compound & symmetry & method & result \\
\hline
monoclinic SnAs2S & Pm & r²SCAN+rVV10 & calculated smallest valence-to-conduction band separation at the same k-point 0.65 eV \\
monoclinic Hg2UO4 & P2/m & DFT-HSE06 & calculated smallest valence-to-conduction band separation at the same k-point 3.18 eV \\
K2CN2 & C2/m & HSE06+D3 & calculated smallest valence-to-conduction band separation at the same k-point 4.81 eV; density ρ 2.28 g/cm³; energy above the convex hull of competing phases -200 meV atom⁻¹ \\
KTlTe3 & Imm2 & DFT-HSE06 & calculated smallest valence-to-conduction band separation at the same k-point 1.44 eV \\